DFT results

Crystal; System; Theory; Remark; Result
initially bare Ir(100), after adsorbing 3.4 I per nm²; reaction HI(g) → I(surface) + 1/2 H2(g), 1.18 nm² cell; r2SCAN+rVV10; this method missed its lab check; mean reaction energy (from zero up to this coverage) -2.62 eV
bare Ru(10-10) following iodine adsorption, 4.4 × 10¹⁴ cm⁻² I added; reaction 1/2 I2(g) → I(surface), in-plane supercell area: 0.92 nm2; r2SCAN+rVV10; "this method missed its lab check; r2SCAN+rVV10's magnetism here may be an artefact"; "mean reaction energy (from zero up to this coverage) -2.67 eV; mean reaction energy (from 2.2 per nm² up to this coverage) -2.70 eV"
amorphous HfO2 with 6.7 OH per nm², after adsorbing 3.3 HCl per nm²; reaction HCl(g) → HCl(surface, split or whole), 1.20 nm² cell; rev-vdW-DF2//r2SCAN+rVV10; "not checked against measurements; a rebuilt layer, which a real surface needn't reach; one patch of a glass that a learned potential made"; mean reaction energy (from 1.7 per nm² up to this coverage) -1.08 eV
Ge(111) bearing one Cl per top Ge atom, following adsorption of 9.6 Cl per nm²; reaction HCl(g) → Cl(surface) + 1/2 H2(g), in-plane supercell area: 1.25 nm2; HSE06//r2SCAN+rVV10; "r2SCAN+rVV10 missed its lab check on metals; a rebuilt layer, which a real surface needn't reach"; mean reaction energy (from zero up to this coverage) -0.05 eV
initially bare α-quartz SiO2(0001), closed by siloxane bridges, after replacing 4.9 O per nm² by 2 Cl each; reaction O(surface) + 2 HCl(g) → 2 Cl(surface) + H2O(g), 1.44 nm² cell; r2SCAN+rVV10; "not checked against measurements; a rebuilt layer, which a real surface needn't reach"; "mean reaction energy (from zero up to this coverage) -0.29 eV; mean reaction energy (from 3.5 per nm² up to this coverage) 0.15 eV"
initially bare rutile GeO2(110), after replacing 0.9 O per nm² by 2 F each; reaction O(surface) + F2(g) → 2 F(surface) + 1/2 O2(g), 1.07 nm² cell; RPBE//r2SCAN+rVV10; "not checked against measurements; sensitive to the slab's thickness"; mean reaction energy (from zero up to this coverage) -4.05 eV
bare W(110) following nitrogen adsorption, 10.6 × 10¹⁴ cm⁻² N added; reaction NH3(g) → N(surface) + 3/2 H2(g), in-plane supercell area: 0.85 nm2; RPBE//r2SCAN+rVV10; "r2SCAN+rVV10 missed its lab check; a rebuilt layer, which a real surface needn't reach"; mean reaction energy (from zero up to this coverage) -0.38 eV
Cl/diamond(100), coverage 19.8 Cl nm⁻², adsorbed on the clean 2×1 reconstruction with symmetric dimers; reaction HCl(g) → Cl(surface) + 1/2 H2(g), in-plane supercell area: 1.01 nm2; r2SCAN+rVV10; "this method missed its lab check on metals; a rebuilt layer, which a real surface needn't reach; r2SCAN+rVV10's magnetism here may be an artefact"; mean reaction energy (from zero up to this coverage) 0.17 eV
Si(111) surface, reconstructed (2×2) with adatoms and rest atoms and initially bare, after adsorbing 0.7 HF per square nanometre; reaction HF(g) → HF(surface, split or whole), in-plane supercell area: 1.53 nm2; RPBE//r2SCAN+rVV10; "r2SCAN+rVV10 missed its lab check on metals; a rebuilt layer, which a real surface needn't reach"; mean reaction energy (from zero up to this coverage) -2.63 eV
bare Rh(100) following sulfur adsorption, 13.9 × 10¹⁴ cm⁻² S added; reaction H2S(g) → S(surface) + H2(g), in-plane supercell area: 1.15 nm2; rev-vdW-DF2//r2SCAN+rVV10; "r2SCAN+rVV10 missed its lab check; a rebuilt layer, which a real surface needn't reach; r2SCAN+rVV10's magnetism here may be an artefact"; mean reaction energy (from zero up to this coverage) -1.49 eV
fluorinated anatase TiO2 (001) surface (4.7 terminal F/nm²) with 3.1 HF/nm² adsorbed; reaction HF(g) → HF(surface, split or whole), in-plane supercell area: 1.28 nm2; r2SCAN+rVV10; "not checked against measurements; a rebuilt layer, which a real surface needn't reach"; "mean reaction energy (from zero up to this coverage) -1.35 eV; mean reaction energy (from 1.6 per nm² up to this coverage) -1.35 eV"
GaN(0001), with three F for every four top Ga atoms, after replacing 1.0 N per nm² by 3 F each; reaction N(surface) + 3 HF(g) → 3 F(surface) + NH3(g), 1.05 nm² cell; rev-vdW-DF2//r2SCAN+rVV10; "not checked against measurements; a rebuilt layer, which a real surface needn't reach; the polar slab has an unscreened field"; mean reaction energy (from zero up to this coverage) -2.68 eV
tetragonal SrTiO3(001) surface with SrO termination, bare to begin with, plus 2.5 adsorbed HCl per nm²; reaction HCl(g) → HCl(surface, split or whole), in-plane supercell area: 1.21 nm2; HSE06//r2SCAN+rVV10; not checked against measurements; "mean reaction energy (from zero up to this coverage) -2.31 eV; mean reaction energy (from 0.8 per nm² up to this coverage) -2.18 eV"
11.2 H/nm² adsorbed on the initially bare 4H-SiC (11-20) surface; reaction 1/2 H2(g) → H(surface), in-plane supercell area: 1.07 nm2; rev-vdW-DF2//r2SCAN+rVV10; r2SCAN+rVV10 missed its lab check on metals; "mean reaction energy (from zero up to this coverage) -1.21 eV; mean reaction energy (from 7.5 per nm² up to this coverage) -1.22 eV"
initially bare Si0.5Ge0.5(100), with buckled dimers (p(2×2)), after adsorbing 9.8 O per nm²; reaction O(g) → O(surface), 1.23 nm² cell; HSE06//r2SCAN+rVV10; "r2SCAN+rVV10 missed its lab check on metals; a rebuilt layer, which a real surface needn't reach; one random arrangement of the alloy"; mean reaction energy (from zero up to this coverage) -6.72 eV
restructured pre-fluorinated w-ZnO(10-10) carrying F, after O-to-F exchange of 4.5 O nm⁻² at 2 F per O removed; reaction O(surface) + F2(g) → 2 F(surface) + 1/2 O2(g), in-plane supercell area: 1.34 nm2; RPBE//r2SCAN+rVV10; "not checked against measurements; a rebuilt layer, which a real surface needn't reach"; mean reaction energy (from zero up to this coverage) -3.29 eV
bare Pd(111) following chlorine adsorption, 11.4 × 10¹⁴ cm⁻² Cl added; reaction HCl(g) → Cl(surface) + 1/2 H2(g), in-plane supercell area: 0.79 nm2; r2SCAN+rVV10; "this method missed its lab check; a rebuilt layer, which a real surface needn't reach; its electronic state is in doubt; r2SCAN+rVV10's magnetism here may be an artefact"; mean reaction energy (from zero up to this coverage) -0.49 eV
initially bare β-Si3N4(10-10), after replacing 2.3 N per nm² by 3 Br each; reaction N(surface) + 3/2 Br2(g) → 3 Br(surface) + 1/2 N2(g), 1.32 nm² cell; RPBE//r2SCAN+rVV10; "not checked against measurements; a rebuilt layer, which a real surface needn't reach"; mean reaction energy (from zero up to this coverage) -4.23 eV
initially bare InP(110), after adsorbing 2.7 Cl per nm²; reaction Cl(g) → Cl(surface), 1.47 nm² cell; HSE06//r2SCAN+rVV10; "r2SCAN+rVV10 missed its lab check on metals; a rebuilt layer, which a real surface needn't reach"; mean reaction energy (from zero up to this coverage) -3.12 eV
OH-covered m-ZrO2(001) with 7.5 nm⁻² bridge-bonded OH, after one-for-one Br-for-OH exchange of 7.5 OH nm⁻²; reaction OH(surface) + 1/2 Br2(g) → Br(surface) + 1/2 O2(g) + 1/2 H2(g), in-plane supercell area: 1.07 nm2; RPBE//r2SCAN+rVV10; not checked against measurements; mean reaction energy (from zero up to this coverage) 2.25 eV
pristine Cu2O(111) after adsorption of 9.7 HBr/nm²; reaction HBr(g) → HBr(surface, split or whole), in-plane supercell area: 1.24 nm2; RPBE//r2SCAN+rVV10; "not checked against measurements; a rebuilt layer, which a real surface needn't reach"; "mean reaction energy (from zero up to this coverage) -0.99 eV; mean reaction energy (from 7.3 per nm² up to this coverage) -0.71 eV"
bare Mo(100) following hydrogen adsorption, 20.2 × 10¹⁴ cm⁻² H added; reaction H(g) → H(surface), in-plane supercell area: 0.79 nm2; rev-vdW-DF2//r2SCAN+rVV10; "r2SCAN+rVV10 missed its lab check; r2SCAN+rVV10's magnetism here may be an artefact"; mean reaction energy (from zero up to this coverage) -3.05 eV
initially clean monoclinic WO3(001) with 3.7 × 10¹⁴ O atoms per cm² replaced, each by 2 Br atoms; reaction O(surface) + Br2(g) → 2 Br(surface) + 1/2 O2(g), in-plane supercell area: 1.08 nm2; RPBE//r2SCAN+rVV10; not checked against measurements; mean reaction energy (from zero up to this coverage) 1.67 eV
bare Ta(110) following chlorine adsorption, 1.1 × 10¹⁴ cm⁻² Cl added; reaction 1/2 Cl2(g) → Cl(surface), in-plane supercell area: 0.92 nm2; rev-vdW-DF2//r2SCAN+rVV10; r2SCAN+rVV10 missed its lab check; mean reaction energy (from zero up to this coverage) -3.36 eV